Sc2Ta2Al3GaSi4 in C2, no. 5, ε_biax = -3% in the (001) plane
functional: r2SCAN
near-Fermi-level density of states (DOS, window half-width ≈ 0.4 eV): 0.587 states/eV per atom

Ge2SiC in Pmm2, no. 25, external pressure of 5 GPa
functional: GFN1-xTB (tight binding)
near-Fermi-level density of states (DOS, window half-width ≈ 0.4 eV): 0.220 states/eV per atom

TiTaCN in Cm, no. 8
functional: PBE
near-Fermi-level density of states (DOS, window half-width ≈ 0.4 eV): 0.335 states/eV per atom

terbium iridium silicide (TbIrSi2) in Immm, no. 71
functional: PBE
remark: doubtful
near-Fermi-level density of states (DOS, window half-width ≈ 0.4 eV): 1.356 states/eV per atom
spin polarization ratio near the Fermi energy: -72.38 %

strontium lanthanum copper oxide (SrLaCuO4) in Cmmm, no. 65, ε_biax = -0.8% in the (001) plane
functional: PBEsol
near-Fermi-level density of states (DOS, window half-width ≈ 0.4 eV): 0.250 states/eV per atom
elastic strain energy: 1.355 meV/atom

TiIrO4 in P21/c, -1% uniaxial strain along [001]
functional: PBE
near-Fermi-level density of states (DOS, window half-width ≈ 0.4 eV): 0.387 states/eV per atom
elastic strain energy: 0.583 meV/atom
uniaxial stress (+ tensile, − compressive): -1.750 GPa

cobalt germanide (CoGe2) in Cmce, no. 64
functional: PBE
near-Fermi-level density of states (DOS, window half-width ≈ 0.4 eV): 0.473 states/eV per atom

T1-Mo5Si3, ε_biax = +0.5% in the (001) plane
functional: PBE
near-Fermi-level density of states (DOS, window half-width ≈ 0.4 eV): 0.659 states/eV per atom
elastic strain energy: 1.010 meV/atom
mean biaxial stress (tension positive): 2.423 GPa